r2SCAN+rVV10 predicts that a neutral missing Se atom (site 4 of 4) in hexagonal Mo3VSe8 in P-6m2, hexagonal (calculated in a cell of 36 atoms) has a net spin magnetic moment per cell of 2.967 Bohr magnetons and a maximum local spin moment of 1.084 Bohr magnetons.
DFT (LDA) predicts that a neutral Ni-on-Ge antisite (4-fold site) in tetragonal Ba2Pt4NiGe3 in P-4m2, tetragonal (relative to the pure elements, supercell of 30 atoms) (remark: doubtful: it includes the strain energy of another functional's geometry) has a defect formation enthalpy ΔHf of 1.8 eV.
DFT-r2SCAN predicts that a (010) slab of monoclinic Pb4SnSSe4 in C2/m, monoclinic (t_film = 8.5 Å) has a calculated band-gap energy of 1.2 eV.
HSE12 gives a (110) slab of tetragonal V4MoPt5 in P4/mmm, tetragonal (t_film = 7.6 Å) a vacuum work function of 4.8 eV.
optB86b-vdW gives substitutional Mg on the In site (site 7 of 7) in triclinic In7AlSb8 in P1, triclinic (sublattice concentration 1/14) a calculated E_LUMO − E_HOMO of 0.000 eV.
BEEF-vdW gives substitutional La on the Sr site (12-fold site) in monoclinic Ba11Sr3 in C2/m, monoclinic (sublattice concentration 1/6) (remark: doubtful: it includes the strain energy of another functional's geometry) a substitution energy E_sub of 0.6 eV.
DFT-r2SCAN predicts that a neutral Ni vacancy (site 1 of 3) in Y2Ni4ZnAs3 in P-4m2 (30-atom cell, from the pure elements) has a defect formation enthalpy ΔHf of 0.5 eV.
rMS-RPBEl predicts that substitutional Zn on the Cu site in cubic CoCuAl in F-43m, cubic (sublattice concentration 1/8) (remark: doubtful: it includes the strain energy of another functional's geometry) has a substitution energy E_sub of -0.7 eV.
EV93 gives a (11-20) slab of hexagonal WN2 (tungsten dinitride) in P6_422, hexagonal (t_film = 12.6 Å) a vacuum work function of 4.9 eV.
DFT-r2SCAN gives a neutral O vacancy (site 9 of 10) in TaNb3O10 in P1 (28-atom cell, from the pure elements) a defect formation enthalpy ΔHf of 5.8 eV.
DFT-PBEsol predicts that orthorhombic HfPtPd2 in Cmcm, orthorhombic (remark: without LO-TO splitting) has a highest-frequency Γ mode without LO–TO splitting of 213 cm^-1.
DFT-PBEsol gives a neutral missing Y atom in cubic Y3ScO in Pm-3m, cubic (calculated in a cell of 35 atoms) a density of states within about 0.4 eV of the Fermi energy of 1.163 states/eV per atom.